clean m-ZrO$_2$(-111), surface Zr atom (bonded to 6 O, and to F of the adsorbate; 0.9 Å below the adsorbate-free surface's top heavy atom; one of 2 alike) beside intact adsorbed octafluorocyclobutane, coverage 0.75 × 10¹⁴ cm⁻²; r2SCAN+rVV10; shortest bond length Zr-O 1.98 Å; longest bond length Zr-O 2.29 Å; bond length Zr-F (to the adsorbate) 2.68 Å